Calculated properties

1. Sb2Te3, freestanding sheet, uniaxial strain εxx = +1.6%, x ∥ shortest lattice vector: PET-OMat-S (machine-learned potential) strain-induced change in total energy 1.184 meV/atom, uniaxial stress (tension positive) 0.693 N/m
2. Sn3GeO8 [C2/m], +1% biaxial strain in the (001) plane: rigid-ion Morse (force field) strain-induced change in total energy 2.509 meV/atom, average in-plane stress (σxx + σyy)/2 (tensile > 0) 3.528 GPa
3. hexagonal Na3Sb [No. 194], ε_biax = +2.4% in the (11-20) plane: SevenNet-l3i5 (machine-learned potential) strain-induced change in total energy 3.519 meV/atom, average in-plane stress (σxx + σyy)/2 (tensile > 0) 0.741 GPa
4. tetragonal Hf3Zr2N5 [No. 139], +6.75% shear, axes [100] and [001]: MACE-MPA-0 (machine-learned potential) strain-induced change in total energy 17.91 meV/atom, shearing stress (τ) 7.294 GPa